We ran r²SCAN with semicore states on an In atom (bonded to 5 O at 2.09 to 2.22 Å) in amorphous form of InGaZnO4 (defect-free, quenched sample 4) (remark: such values missed their lab check, which had only other elements; a learned potential made the glass; the sign means little, as η is near 1) and found that its quadrupole coupling C_Q of ¹¹⁵In is -131 MHz. We ran r²SCAN+rVV10 on wurtzite Al0.67Sc0.33N with C on 2.08% of the anion sites and O on 2.08% of the anion sites (stress-free, one quasi-random Al32Sc16CN46O cell) and found that its longitudinal sound speed along c at open circuit is 8.82 km/s. We ran DFT (PBEsol) on t-Hf0.5Zr0.5O2:Mg (P42/nmc) with 3.12% Mg on the cation sublattice and 1.56% charge-compensating V_O on the O sublattice (clamped to the polar phase's (001) plane at -3% biaxial strain, in its own lowest orientation, one quasi-random Zr16Hf15MgO63 cell) (remark: the same calculation in r2SCAN+rVV10 missed its lab check) and found that its mean static permittivity (at fixed strain) is 45.3, its static permittivity normal to the film (at fixed strain, with its fourfold axis along the film's normal) is 19.3, its lowest principal static permittivity (at fixed strain) is 19.3, its middle principal static permittivity (at fixed strain) is 51.4 and its highest principal static permittivity (at fixed strain) is 65.3. When the band of the bend of H bonded to two Si (mixed with the bend of SiH bonded to two Si; the higher in wavenumber of 2 such; one mode per cell) at the reacting site after the step Cl* + H* → HCl(g) (with both atoms from the first of two neighbouring top atoms that aren't dimerised (SiH-Cl and SiH-H); each site atom also has an outer H) on Si(001)-2×1 with all other surface sites capped by H (2.4 nm² cell) is calculated with DFT (PBEsol) (remark: not checked against measurements; the product may have lower forms; rough, from few k-points), the infrared intensity (per cell, summed over both in-plane directions) is 12 km/mol. We ran HSE06 on r²SCAN geometries on an O atom (of a hydroxyl; neighbours Zn at 2.06 Å (which has 5 O), In at 2.17 Å (6 O), In at 2.39 Å (5 O); H at 1.015 Å; 1.01 Å from the defect) at interstitial H (charge -1; as a hydroxyl; nearest metals Zn at 2.4 Å, In at 2.6 Å, In at 2.7 Å, In at 2.7 Å and In at 2.8 Å) in amorphous In-Ga-Zn-O (In:Ga:Zn = 5:1:3) (remark: such values missed their lab check; a learned potential made the glass; it may ionize in a larger cell; metals trap two of the electrons, and in HSE06 such forms are almost never as stable as charge +1) and found that its quadrupole coupling C_Q of ¹⁷O is -3.11 MHz and its field-gradient asymmetry η is 0.66. We ran r²SCAN+rVV10 with PBEsol's Born charges and ε∞ on anatase TiO2 with 1 Ta for Ti and 1 N for O in 16 formula units (lowest arrangement found, stress-free, space group Pm, the ideal anatase cell's axes a ≤ b, single domain at 0 K and fixed strain) (remark: this method missed its lab check) and found that its mean static permittivity is 47.8, its static permittivity along a is 55.5, its static permittivity along b is 60.8 and its static permittivity along c is 27.2. When an O atom (bonded to 3 Hf at 2.07 to 2.16 Å; 2.0 Å from the defect's centre; 3.6 Å into the monoclinic HfO2(010) from the electrode's outer plane) at an O vacancy (2.0 Å into the monoclinic HfO2(010) from the electrode's outer plane) in a stack of TiN(001)/m-HfO2(010)/TiN(001) stack is calculated with PBEsol ΔSCF on r²SCAN geometries (remark: atoms' shifts narrowly missed their lab check; one small model of the interface; the stack has a lower, rebuilt form), the core-level O 1s binding-energy shift (relative to the same atom without the defect) is 0.75 eV, the initial-state part of the O 1s shift (relative to the same atom without the defect) is 0.99 eV and the final-state (screening) part of the O 1s shift (relative to the same atom without the defect) is -0.24 eV. When a neutral Al atom interacting with a neutral Ga atom in vacuum (lowest electronic state found) is calculated with scalar-relativistic r²SCAN, the highest occupied orbital energy (0.2 Å apart) is -4.18 eV, the highest occupied orbital energy (0.25 Å apart) is -4.19 eV, the highest occupied orbital energy (0.3 Å apart) is -4.28 eV, the highest occupied orbital energy (0.35 Å apart) is -4.69 eV, the highest occupied orbital energy (0.4 Å apart) is -6.57 eV and the highest occupied orbital energy (0.45 Å apart) is -6.70 eV. When bis(ethylcyclopentadienyl)ruthenium adsorbed on a full inhibitor layer of methanesulfonic acid (bound by MeSO3H + NH2* → CH3SO3* + NH3; 3.4 per nm²) on amorphous Si3N4 with 4.3 NH2 and 4.3 NH per nm² (1.16 nm² cell) is calculated with transition-state theory on optB88-vdW//r²SCAN+rVV10 (remark: not checked against measurements; one patch of a glass that a learned potential made; the slab has a lower form; with estimated vibrations), the Arrhenius activation energy of molecular desorption (250 °C) is 0.87 eV, the log10 of the rate constant of molecular desorption in s⁻¹ (150 °C) is 7.8, the log10 of the rate constant of molecular desorption in s⁻¹ (250 °C) is 9.8 and the log10 of the rate constant of molecular desorption in s⁻¹ (350 °C) is 11.2. We ran PBE0-D3(BJ)//ωB97X-D3(BJ) on the gas-phase dissociative electron attachment e⁻ + FeCpMe(CO) → FeCp(CO) + CH3⁻ (remark: not checked against measurements) and found that its thermochemical threshold energy at 0 K is 1.80 eV. We ran r²SCAN+SOC + Boltzmann transport with a constant mean free path on Li2IrGa (F-43m) (r2SCAN structure) (remark: not checked against measurements) and found that its transverse orbital magnetoresistance Δρ/ρ (averaged over three axes, with field times mean free path at 100 T nm) is 0.62 %, its transverse orbital magnetoresistance Δρ/ρ (averaged over three axes, with field times mean free path at 1000 T nm) is 21 %, its longitudinal orbital magnetoresistance Δρ/ρ (averaged over three axes, with field times mean free path at 100 T nm) is 0.23 % and its longitudinal orbital magnetoresistance Δρ/ρ (averaged over three axes, with field times mean free path at 1000 T nm) is 4.9 %. We ran PBE0-D3(BJ)/SMD//B3LYP-D4 with 12 explicit outer waters on the reaction [Fe(H2O)6]³⁺ + C3H2O4²⁻ ⇌ [Fe(C3H2O4)(H2O)4]⁺ + 2 H2O in aqueous solution (ligand, in any protonation state: malonate) (remark: the same calculation in ωB97M-V/SMD missed its lab check; the method's mean absolute error on like measurements is 2.2 log units) and found that its log10 of the binding constant at 25 °C is 14.0.